Computed values

- TaW₂ (Cmcm, No. 63): r2SCAN+SOC DOS within ~0.2 eV of E_F 0.412 states/eV per atom
- TiCrRu5Ir (Amm2), at 12 GPa: r2SCAN+SOC DOS within ~0.2 eV of E_F 0.940 states/eV per atom
- LaYPt₂B₂N₂ (P4mm, No. 99): PET-OMat-S (machine-learned potential) (remark: without LO-TO splitting) ω_max(Γ) 1097 cm⁻¹
- NaBaScWO₆ (F4̄3m, No. 216): DFT-r2SCAN (remark: doubtful) CBM effective mass 0.64 m0
- LiAgAl₂Se₄ (I4̄2m, No. 121), +3.6% shear deformation between [110] and [001]: DFT-PBEsol low-frequency dielectric constant 8
- Ag₂In₂Te₃Se (C2, No. 5): DFT-r2SCAN density 5.792 g/cm^3, average nearest-neighbor distance ⟨d_NN⟩ 2.704 angstrom, cell parameter a 14.06 angstrom, b-axis length 6.448 angstrom, c-axis length 6.407 angstrom, conventional unit-cell parameter β 116.5 °
- TiPt₂Ga (P6₃/mmc, No. 194): DFT-HSE06 volume 16 A^3/atom
- MoRu₂Si (P4/mmm, No. 123): DFT-PBEsol DOS within ~0.2 eV of E_F 0.597 states/eV per atom, ⟨v_F⟩ 5.196 10⁵ m/s, Voigt–Reuss–Hill shear modulus 148.7 GPa, Young's modulus (Voigt–Reuss–Hill average) 382.5 GPa, elastic stiffness constant C11 532.0 GPa, elastic stiffness constant C12 134.1 GPa